Computed values

crystal	symmetry	case	functional	remark	result
In4SiGe3P4	Cm	-	PBEsol	-	polycrystalline shear modulus in the Voigt-Reuss-Hill approximation 37.00 GPa; Young's modulus (Voigt–Reuss–Hill average) 93.64 GPa; Poisson's ratio νH in the Hill approximation 0.265; empirically predicted hardness HV 5.587 GPa; speed of sound (longitudinal, polycrystalline) 4.954 km/s
MgZrCo	Cmcm	at 6 GPa	PET-OMat-S (machine-learned potential)	-	mean atomic volume 17.3 Å³/atom
Nb2Mo3	R-3m	at 6 GPa	PBEsol+DMFT	-	maximum dynamically screened moment of a d shell in the paramagnetic state 0.088 μB; largest instantaneous d-electron local moment 1.750 μB; quasiparticle mass enhancement factor m*/mb 1.089
Fe5Ni	P4/mmm	-	r2SCAN	not the ground state	mean atomic volume 11.7 Å³/atom
W3Mo3Al2	R32	-	LDA	-	calculated energy gap 0.00 eV
Hf2MoPt	P4/mmm	-	PET-MAD-S 1.6 (machine-learned potential)	-	lowest ω_opt(Γ) (< 0 if imaginary) 78.36 1/cm
V4Rh4Ga2BiSb	I-4	-	HSE06	-	enthalpy of formation -0.42 eV/atom
ZrGeO4	Cmmm	-	PBEsol	-	enthalpy of formation -2.56 eV/atom
Ta2Nb3VC3	P3m1	-	r2SCAN+D3(BJ)	-	mean atomic volume 13.3 Å³/atom
BaLiSi	P63/mmc	-	r2SCAN+SOC	-	enthalpy of formation -0.22 eV/atom
TaNi2Pb	Fm-3m	-	PBEsol	-	enthalpy of formation 0.12 eV/atom
TiNb3C4	Pm-3m	-	SCAN+rVV10	-	enthalpy of formation -0.78 eV/atom
MgZnO2	P-3m1	+1% uniaxial deformation along [0001], cell otherwise fixed	r2SCAN	-	strain energy 0.963 meV per atom; uniaxial stress (tension positive) 3.415 GPa
Ti4AlC2Se	P-6m2	on the lattice of Ti4GaC2Se	HSE12	-	D(E) averaged from about 0.2 eV below to about 0.2 eV above EF 0.156 states/eV per atom
AgMn2InTe4	I-42m	(001) in-plane biaxial strain of -1.5%	MS0	-	mean atomic volume 31.8 Å³/atom
MgLu3O	Pm-3m	-	PBEsol	-	speed of sound (longitudinal, polycrystalline) 4.110 km/s; isotropic aggregate VS 2.464 km/s; Debye temperature from elastic constants 298.2 K
monoclinic AlNbO4	-	-1.5% uniaxial deformation along [010]	PBEsol	without LO-TO splitting	ω_max(Γ) 921 1/cm
ScIn2N3	P-3m1	-1.5% biaxial strain in the (0001) plane, other dimensions held	SOGGA	-	strain energy 8.890 meV per atom; average in-plane stress (tensile positive) -7.835 GPa
BaLaPt2Zn2	P-3m1	-	PBEsol+SOC	doubtful	D(E) averaged from about 0.2 eV below to about 0.2 eV above EF 0.555 states/eV per atom
ZrGa2-type TiAl2	-	-	PET-OMat-S (machine-learned potential)	without LO-TO splitting	ω_max(Γ) 346 1/cm
EuLa2Ga3	P4/mmm	-	HSE06	-	bulk modulus B 46 GPa
LaNiIn3	I-4m2	-	HSE06	-	enthalpy of formation -0.34 eV/atom
Li2BaMg2Si2	R-3m	-	SOGGA	-	enthalpy of formation -0.32 eV/atom
AsSI	P21/m	-	HSE06+D3	-	calculated direct band gap 2.234 eV